compound, space group, system, functional, surface energy γ [J/m^2]
hafnium vanadium silicide (Hf2V2Si3), "P2_1/c, monoclinic", (111) facet, r2SCAN meta-GGA, 2.45
zinc tantalum nitride (Zn2TaN3), "Cmc2_1, orthorhombic", (100) facet, r2SCAN meta-GGA, 1.12